Computed values

When MoReS4 (P-6m2) (lattice parameters set to MoReSe4 values) is calculated with DFT (LDA), the net magnetic moment μ is 0.00 Bohr magnetons per atom. We ran DFT-PBEsol on cubic perovskite LaCoO3 (at 1.5 GPa) and found that its net magnetic moment μ is 0.27 Bohr magnetons per atom. Experiment gives LaCoO3 (phase not stated) a saturation moment per atom of 0.14 μB (film, 10 K, epitaxially strained on LSAT(111)). When BaSrNiWO6 (F-43m) (-1.6% strain applied along the [001] axis) is calculated with PBEsol+U, the net magnetic moment μ is 0.20 Bohr magnetons per atom. When CdV2Se4 (Fd-3m) is calculated with WC, the net magnetic moment μ is 0.57 Bohr magnetons per atom. We ran RPBE on Pb2HfRuO6 (P4mm) (at 10 GPa) and found that its net magnetic moment μ is 0.15 Bohr magnetons per atom. We ran DFT (r2SCAN) on Ni7Ru (Fm-3m) (remark: doubtful) and found that its net magnetic moment μ is 0.89 Bohr magnetons per atom. We ran DFT (r2SCAN) on HfTa2TiO8 (Pm) (at 8 GPa) and found that its net magnetic moment μ is 0.08 Bohr magnetons per atom. When Co3Pd (C2/m) (+1.5% (001) biaxial strain) is calculated with WC, the net magnetic moment μ is 1.37 Bohr magnetons per atom. We ran vdW-DF-cx on TiSi2 (Fm-3m) and found that its net magnetic moment μ is 0.00 Bohr magnetons per atom. When Li2NiW2O8 (P-1) (-1.5% (010) biaxial strain) is calculated with DFT-PBE, the net magnetic moment μ is 0.15 Bohr magnetons per atom. We ran DFT-PBE on MnBC (P-6m2) and found that its net magnetic moment μ is 1.17 Bohr magnetons per atom. When CrSe (P6_3/mmc) is calculated with HSEsol, the net magnetic moment μ is 0.00 Bohr magnetons per atom. When TlCr2CoO6 (C2/m) is calculated with DFT (r2SCAN), the net magnetic moment μ is 0.00 Bohr magnetons per atom. We ran DFT (LDA) on Mn2Sb2Te5 (P-3m1) and found that its net magnetic moment μ is 1.08 Bohr magnetons per atom. When Fe6Co (C2/m) is calculated with DFT-PBE, the net magnetic moment μ is 2.31 Bohr magnetons per atom. When HfVFe4 (P63/mmc) is calculated with DFT-PBE, the net magnetic moment μ is 0.81 Bohr magnetons per atom. We ran DFT-PBE on L12 Fe3Pt and found that its net magnetic moment μ is 2.10 Bohr magnetons per atom. In experiments on it, the saturation moment per atom is 2.2 μB (Cu3Au (L1_2) type, ordered, extrapolated to 0 K, magnetization). We ran DFT-PBE on SnReTe4 (P-6m2) (at 3 GPa) and found that its net magnetic moment μ is 0.05 Bohr magnetons per atom. We ran RPBE on Mn3S4 (Fd-3m) (remark: not the ground state) and found that its net magnetic moment μ is 1.81 Bohr magnetons per atom. When Fe2Co2BC (Pm) is calculated with DFT-PBEsol, the net magnetic moment μ is 0.72 Bohr magnetons per atom. We ran DFT-PBEsol on LiMgNdHg (F-43m) (remark: not the ground state) and found that its net magnetic moment μ is 0.97 Bohr magnetons per atom. We ran r2SCAN+rVV10 on LaFe2TiO6 (P3m1) and found that its net magnetic moment μ is 0.90 Bohr magnetons per atom. When TiYAl2O6 (P-3m1) ([1-100]–[0001] shear strain: +4.5%) is calculated with DFT-PBE, the net magnetic moment μ is 0.10 Bohr magnetons per atom. When an atomically thin sheet of VPtSe4 (lattice parameters set to ZrPtSe4 values) is calculated with DFT-PBEsol, the net magnetic moment μ is 0.18 Bohr magnetons per atom. When WV3O8 (Cmmm) is calculated with rev-vdW-DF2+U, the net magnetic moment μ is 0.42 Bohr magnetons per atom. When Co5Ge2Si3 (C2/m) (+1.5% biaxial strain in the (001) plane) is calculated with DFT-PBEsol, the net magnetic moment μ is 0.18 Bohr magnetons per atom. We ran vdW-DF on FeTaSe4 (Cmmm) (remark: not the ground state) and found that its net magnetic moment μ is 0.31 Bohr magnetons per atom. We ran DFT-PBEsol on CeTi2Ga2Sb (P4mm) (at 2 GPa) and found that its net magnetic moment μ is 0.12 Bohr magnetons per atom. We ran DFT-PBEsol on Ba2RuNbO6 (P4/mmm) (+2% uniaxial strain along [110]) and found that its net magnetic moment μ is 0.10 Bohr magnetons per atom. When B2 MnPd (Pm-3m) is calculated with WC, the net magnetic moment μ is 0.00 Bohr magnetons per atom. When Sr2ScMn3O7 (Pmmm) is calculated with DFT (r2SCAN), the net magnetic moment μ is 0.96 Bohr magnetons per atom. When PtFe3SiS2 (R-3m) is calculated with DFT-PBEsol, the net magnetic moment μ is 0.82 Bohr magnetons per atom.